DFT results

ωB97M-V//ωB97X-D3(BJ) run on Br⁺ fragment ion production via e⁻ + WO2Br2 → WO2Br + Br⁺ + 2e⁻ in the gas phase (remark: not checked against measurements) finished: thermochemical threshold energy at 0 K = 15.53 eV
ωB97M-V//ωB97X-D3(BJ) run on gas-phase dissociative ionization e⁻ + Mo(CO)4(SMe2) → Mo(CO)3(SMe2) + CO⁺ + 2 e⁻ (remark: not checked against measurements) finished: thermochemical threshold energy at 0 K = 15.75 eV